Simulation summary

GeSiSn2(211) in I-42d | DFT (r2SCAN) | surface energy 0.9 J/m2
Al2CS(101) in I-42d | DFT (r2SCAN) (remark: may be polar) | surface energy 1.8 J/m2
Mn6FeCo5 in Immm, (101) surface | DFT (r2SCAN) | surface energy 2.4 J/m2
manganese vanadium oxide (MnV2O5) in Cmcm, (011) facet | DFT (r2SCAN) | surface energy 0.7 J/m2
Mg3Se2Te(110) in Cmc2_1 | DFT (r2SCAN) | surface energy 0.4 J/m2
titanium carbide (Ti6C5) in P-3m1, (01-13) facet | DFT (PBEsol) | surface energy 2.1 J/m2
Mg2Ni2Sn in P-3m1, (11-20) surface, no spin | r2SCAN+rVV10 | surface energy 1.4 J/m2
nickel platinum germanide (Ni7PtGe8) in P-1, (01-1) facet, no spin | DFT (r2SCAN) | surface energy 1.4 J/m2
In2Se4Te(101) in I4/m | r2SCAN+rVV10 | surface energy 0.5 J/m2
Chevrel-phase Mo3Te4(11-23) | DFT (r2SCAN) | surface energy 0.4 J/m2
Mo3MnB4 in Pm, (10-1) surface | DFT (r2SCAN) | surface energy 2.7 J/m2
strontium rhodium silicide (Sr2Rh12Si7) in P-6, (0001) facet | DFT (r2SCAN) | surface energy 1.7 J/m2
magnesium mercury telluride (MgHg2Te3) in Cc, (110) facet | r2SCAN+rVV10 | surface energy 0.4 J/m2
bismuth tin telluride (BiSn3Te4) in R-3m, (01-12) facet | r2SCAN+rVV10 | surface energy 0.3 J/m2
ZrAgZn in P63/mmc, (10-12) surface | DFT (r2SCAN) | surface energy 1.4 J/m2
sodium strontium niobium oxide (NaSr3NbO6) in R-3c, (10-10) facet | r2SCAN+rVV10 | surface energy 1.3 J/m2